Calculated properties

RPBE on rescaled r2SCAN geometries run on hexagonal osmium (P63/mmc), free-standing (0001) slab, 1.08 nm thick,, thickness: 5 atomic layers, adsorbate: N (ordered, top side only), coverage: 7.7 atoms/nm² (remark: not checked against measurements) finished: nitrogen adsorption energy ΔE_ads per adatom (referenced to ½ N2, negative if favorable, without zero-point correction) = -0.40 eV
PBEsol on rescaled r2SCAN geometries run on tetragonal tantalum arsenide (I41md), free-standing (001) slab, 1.17 nm thick,, 8 atomic planes, different top and bottom terminations (top: Ta), ordered array of 8.4 N adatoms per nm² on the upper surface (remark: not checked against measurements) finished: nitrogen adsorption energy ΔE_ads per adatom (referenced to ½ N2, negative if favorable, without zero-point correction) = -1.51 eV